Within r2SCAN ΔSCF on r2SCAN+rVV10 geometries, a surface Ga atom (bonded to 3 O, and to N of the adsorbate; 0.2 Å below the adsorbate-free surface's top heavy atom; one of 3 alike) beside intact adsorbed HfCp(NMe2)3 on bare β-Ga$_2$O$_3$ (010) surface (θ = 0.73 nm⁻²) (remark: its lab check passed, but had no case like this; the surface is metastable, as it has a lower form; partly dissociated, with a bond stretched by over 18%; a bond of the surface opens) is found to have a Ga 2p3/2 binding energy shift relative to the substrate peak of -0.12 eV, an initial-state Ga 2p3/2 chemical shift referenced to the substrate signal of 0.13 eV and a screening component of the substrate-referenced gallium 2p3/2 binding-energy shift of -0.25 eV.

Within r2SCAN ΔSCF on r2SCAN+rVV10 geometries, a surface Ga atom (bonded to 3 N, and to C of the adsorbate; 0.1 Å below the adsorbate-free surface's top heavy atom) beside intact adsorbed hexafluoroacetylacetone (enol) on bare GaN(10-10) (coverage 1.01 per nm²) (remark: its lab check passed, but had no case like this; at best metastable, as a reacted form is lower) is found to have a Ga 2p3/2 binding energy shift relative to the substrate peak of 0.69 eV, an initial-state Ga 2p3/2 chemical shift referenced to the substrate signal of 0.71 eV and a screening component of the substrate-referenced gallium 2p3/2 binding-energy shift of -0.02 eV.